DFT results

[rev-vdW-DF2 with HSE06 band edges] α-quartz SiO2 (space group P3221), S on O's site, with the pure elements as reservoirs (remark: not checked against measurements): formation energy with Fermi level in mid gap = 4.03 eV, most stable charge with Fermi level in mid gap = 0.00 e
[ωB97X-D3(BJ)] the reactant complex of the gas-phase oxidative addition RhCl(PF3)2 + HCl → RhHCl2(PF3)2, singlet: entropy at 298 K and 1 bar relative to the separated reactants = -143.3 J/(mol K), total Hirshfeld charge on the first reactant's atoms = -0.14 e
[RPBE ΔSCF on r²SCAN+rVV10 geometries] clean Rh(111), surface Rh atom (bonded to 9 Rh, and to Al of the adsorbate; level with the adsorbate-free surface's top heavy atom; one of 2 alike) beside the adsorbed product of the step AlCl3 → AlCl2* + Cl*, coverage 1.01 × 10¹⁴ cm⁻² (remark: its lab check passed, but had no case like this; the product may have lower forms): core-level Rh 3d5/2 binding energy (from the Fermi level, calibrated to one measured line) = 306.84 eV, core-level Rh 3d5/2 binding-energy shift (relative to the substrate's own line) = -0.38 eV
[r²SCAN+rVV10] Si-doped monoclinic ZrO2 (P21/c) with 3.12% of cation sites doped and uncompensated O vacancies on 1.56% of O sites, fully relaxed, single Zr31SiO63 SQS: mean Born effective charge of Si = 4.28 e, mean Born effective charge of Zr = 5.22 e, mean Born effective charge of O = -2.64 e
[r2SCAN] a-In–Ga–Zn–O with cation ratio In:Ga:Zn = 4:2:3, O atom (bonded to 2 In, 1 Ga and 2 Zn at 1.96 to 2.50 Å), quenched structure 6, no defects (remark: such values missed their lab check; a learned potential made the glass): quadrupole coupling C_Q of ¹⁷O = -2.37 MHz, field-gradient asymmetry η = 0.65
[r²SCAN ΔSCF] β-Si3N4 (space group P63/m, No. 176), S atom occupying a N lattice site, charge -3, on the N site with 3 Si at 1.73 to 1.74 Å, atom: Si with 3 N at 1.98 to 1.99 Å, 1 S at 2.20 Å and 2 Si at 2.45 Å, 1.2 Å from the defect (remark: such values missed their lab check; the frozen core may make Si's shifts 10 to 20% too large): core-level Si 2p binding-energy shift (relative to the perfect crystal) = -2.68 eV, initial-state part of the Si 2p shift (relative to the perfect crystal) = -1.86 eV, final-state (screening) part of the Si 2p shift (relative to the perfect crystal) = -0.82 eV
[HISS] GaAs, vacancy on the Ga sublattice, net spin moment: 2 μB for charge -1, 1 μB for charge -2 (remark: such barriers missed their lab check, and real ones can be far lower): Marcus capture barrier (electron capture at charge -1) = 0.57 eV, Marcus capture barrier (hole capture at charge -2) = 0.16 eV
[HSE06] cubic In2O3, F atom occupying an O lattice site next to a N atom occupying an O lattice site, charge +1, spin 1/2, about C1 symmetry, nucleus: In with 5 O at 2.13 to 2.26 Å and 1 N at 2.20 Å, 2.2 Å from the atom with the most spin (remark: the isotropic part lacks core polarization): isotropic ¹¹⁵In hyperfine coupling a = -152 MHz, axial ¹¹⁵In hyperfine coupling b (A∥ = a + 2b) = -3.43 MHz
[LDA] antipolar orthorhombic (Pbca) ZrO2 with Zn on 9.38% of the cation sites and compensating vacancies on 4.69% of the O sites, stress-free, one quasi-random Zr29Zn3O61 cell (remark: not checked against measurements): theoretical band gap (counting any defect levels) = 3.4 eV
[HSE06] Si, Ti at an interstitial site, net spin moment: 2 μB for charge +2, 3 μB for charge +1 (remark: this level is far from its measurements): mass-weighted displacement ΔQ between the charge states (+2/+1) = 0.83 amu^½ Å, largest displacement of an atom between the charge states (+2/+1) = 0.06 Å
[PBEsol ΔSCF on r²SCAN+rVV10 geometries] hydroxylated α-Al2O3(0001) surface with 15.3 bridging OH groups per nm², C atom (bonded to 3 H and N; one of 8 alike) of intact adsorbed Zr(NMe2)4, coverage 0.73 × 10¹⁴ cm⁻² (remark: its lab check passed, but had no case like this): core-level C 1s binding energy (from the vacuum level of the adsorbate-free surface, calibrated to one measured line) = 289.66 eV
[B2GP-PLYP-D3(BJ)//ωB97X-D3(BJ)] gas-phase ion-pair formation e⁻ + ZrCp(NMe2)2 → ZrCp(NMe2)⁺ (rearranged) + NMe2⁻ + e⁻ (remark: not checked against measurements): thermochemical threshold energy at 0 K = 8.64 eV
[r²SCAN-D4/SMD//B3LYP-D4] aqueous cleavage of the B-O bond of [B(OH)3-OSiH3]⁻ (a cluster model of borosilicate glass) by water (helped by H3PO4), 3 extra explicit H2O, [etchant] = 1 M, dissociative mechanism (remark: this method missed its lab check): Gibbs energy barrier at 25 °C (largest rise from the reactants or any minimum reached first) = 44.7 kJ/mol, log10 of the Eyring rate per bond in s⁻¹ (25 °C, 1 mol/L of etchant) = 5.0
[ωB97M-V//ωB97X-D3(BJ)] gaseous Zr(OMe)2, name: dimethoxozirconium (remark: a ground state's spin is unsure; spin-contaminated): change in the cation's energy on relaxing from the neutral's geometry = -0.23 eV, change in the anion's energy on relaxing from the neutral's geometry = -0.28 eV
[r²SCAN with HSE06 band edges] Pb2ZrTiO6 (space group R3m), As on Zr's site (remark: this method missed its lab check): highest stable charge = 1 e, lowest stable charge = -1 e
[r²SCAN+rVV10//rev-vdW-DF2] surface reaction CCCCC(a) → CCC(a) + C2(a) on Si-terminated MnP-structured RhSi(011) (axes b < a < c) (remark: the same calculation in rev-vdW-DF2 missed its lab check; a much lower path may exist): activation barrier from the adsorbed reactant = 2.08 eV